compound & system & method & remark & log10(R_Ru(0001)/R_Si3N4) for uptake at 150 °C & log10(R_Ru(0001)/R_Si3N4) for uptake at 250 °C & log10(R_Ru(0001)/R_Si3N4) for uptake at 350 °C \\
\hline
bare Ru(0001) versus amorphous Si3N4 with 4.3 NH2 and 4.3 NH per nm² & initial uptake of bis(ethylcyclopentadienyl)ruthenium after the inhibitor bis(dimethylamino)dimethylsilane (100 Pa; a full layer wherever it stays), gas-phase precursor at a pressure of 10 Pa & transition-state theory on optB88-vdW//r²SCAN+rVV10 (no better than guessing on published processes) & r2SCAN+rVV10 missed its lab check on sticking probabilities; first steps on ideal surfaces, not a film's selectivity; one patch of a glass that a learned potential made; the slab has a lower form; this approach missed its lab check on selectivity; uptake on Ru(0001) is rough; uptake on Si3N4 is rough & 16.3 & 13.1 & 11.0 \\